First-principles data

According to r2SCAN+rVV10, the reaction Ru(chd)(CO)3 → C9H7O3Ru* + H* (by C-H scission; Ru(chd)(CO)3 = tricarbonyl(1,3-cyclohexadiene)ruthenium) on Co(0001) (clean surface) (0.84 nm² cell) has a Bader charge of the reacting Co atom at the transition state of 0.13 e, a Bader charge of the reacting C atom at the transition state of -0.10 e and a Bader charge of the reacting H atom at the transition state of -0.13 e.